{"compound": "dissociative electron ionisation of an isolated C2Cl4 molecule giving neutral CCl2CCl, Cl⁺ and 2 outgoing electrons", "system": "parent molecule: tetrachloroethylene", "method": "B2GP-PLYP-D3(BJ)//ωB97X-D3(BJ)", "remark": "this method's mean absolute error is over its lab check's limit", "thermochemical threshold E_th(0 K) [eV]": 16.66}